First-principles data

Al8Pb (space group #139) by DFT (PBEsol) -> heat of formation 0.12 eV per atom
Cd5Hg2Te7 (space group #160) by TM (remark: doubtful: it includes the strain energy of another functional's geometry) -> heat of formation -0.25 eV per atom
RuRh3Co2 (space group #156) by DFT (r2SCAN) -> heat of formation 0.07 eV per atom
W3MnSe8 (space group #166) by rev-vdW-DF2 -> heat of formation -0.30 eV per atom
LaTiFe2Ge2 (space group P-3m1) by BLYP (remark: doubtful: it includes the strain energy of another functional's geometry) -> heat of formation -0.48 eV per atom
Y2Ga2Ge2N (space group #139) by optB88-vdW (remark: doubtful: it includes the strain energy of another functional's geometry) -> heat of formation -0.59 eV per atom
ordered Sn0.4Si0.2Ge0.4 (space group #160) by DFT (PBEsol) -> heat of formation 0.11 eV per atom
CaSc2TiP4 (space group #10) by DFT (PBEsol) -> heat of formation -1.26 eV per atom
Ca3PbSe4 (space group #74) by DFT (LDA) (remark: doubtful: it includes the strain energy of another functional's geometry) -> heat of formation -1.67 eV per atom
ZrAgSn (space group #189) by N12 -> heat of formation -0.30 eV per atom
In2AlN2As (space group #156) by BEEF-vdW -> heat of formation -0.12 eV per atom
AgCu5P (space group P4/mmm) by revTPSS -> heat of formation 0.06 eV per atom
Co5Te8 (space group #12) by PET-OMat-S (machine-learned potential) -> heat of formation -0.18 eV per atom
Mo2FePt9 (space group #123) by r²SCAN+rVV10 (remark: doubtful: it includes the strain energy of another functional's geometry) -> heat of formation -0.21 eV per atom
NaRuFeP2 (space group #119) by WC -> heat of formation -0.57 eV per atom
Rh4As4Te3Se (space group R3) by mBEEF (remark: doubtful: it includes the strain energy of another functional's geometry) -> heat of formation -0.63 eV per atom